{"formula": "O diffusion in fcc Ir (bulk)", "xc": "PBEsol", "remark": "the same calculation in r2SCAN missed its lab check", "energy of substitutional O above the most favourable O configuration there [eV]": 0.00, "energy of the O interstitial relative to the lowest-energy O configuration there [eV]": 0.30}